| crystal | symmetry | theory | remark | formation energy [eV atom⁻¹] |
|---|---|---|---|---|
| TiCoNiSi6 | P3m1 | LDA | doubtful: it includes the strain energy of another functional's geometry | -0.49 |